Formula & System & Method & Remark & Result \\
\hline
gas-phase dissociation Co(C2Me2)(CO)(NO) → Co(CO)(NO) + MeC≡CMe & C2Me2: 2-butyne & r2SCAN-D4//ωB97X-D3(BJ) & not checked against measurements & bond dissociation energy at 0 K 2.18 eV \\
gaseous Cr(CO)2⁻ & quartet, anion of: dicarbonylchromium & ωB97X-D3(BJ) & a ground state's spin is unsure & Hirshfeld charge on the Cr atom 0.02 e; Hirshfeld charge on each carbonyl ligand -0.51 e; Hirshfeld spin population on the Cr atom 3.97; Hirshfeld spin population on each carbonyl ligand -0.49 \\